Σ7(123) grain boundary in W with substitutional O at the tight site | PET-MAD (a learned potential) | segregation energy per defect: -3.76 eV | excess volume: 0.645 Å
Σ5(210) Co GB co-doped with H (interstitial position 1) and P (compact substitutional position) | PET-OMATPES (a learned potential) | segregation energy per defect: -0.891 eV | boundary energy: -0.572 J/m² | excess volume: 0.911 Å